## CaPt3P in P4mm
r2SCAN meta-GGA results
calculated VBM–CBM gap: 0.0 eV
experiment: CaPt3P (antiperovskite-based tetragonal, P4/nmm): band gap 0 eV (a metal, no gap)

## BaRhH3 in Pm-3m
DFT (PBEsol) results
calculated VBM–CBM gap: 0.0 eV

## NaAcS2 in P3m1
r2SCAN meta-GGA results
calculated VBM–CBM gap: 3.1 eV

## GaGeP in P3m1
r2SCAN meta-GGA results
calculated VBM–CBM gap: 1.1 eV